Ag2ZnSnTe4 (I-4), +2.25% biaxial strain in the (001) plane by PBEsol => strain energy E_s 4.283 meV per atom, mean biaxial stress (tension positive) 0.968 GPa
EuSb2O4I (P4/mmm) by r2SCAN => average volume per atom 18 Å3/atom